- Os (space group P6_3/mmc), In substitutional (InOs): r2SCAN meta-GGA Bader charge on In 0.78 e, local magnetic moment on In 0 μB, trace of the relaxation volume tensor 5.1 Å3, nearest In–Os separation 2.75 Å